Compound & Space group & Functional & Energy of mixing from GeSi3 and CSi3 in the R-3 structure [meV/atom] \\
\hline
GeCSi6 & R3, no. 146 & PET-MAD-S 1.6 (machine-learned potential) & 92.23 \\